We ran r²SCAN on Ge3PTa4 in #5 (remark: doubtful: the cell and its end members may not have kept one structure) and found that its TaGe–TaP mixing energy (I41md endmembers as reference) is 3.587 meV/atom.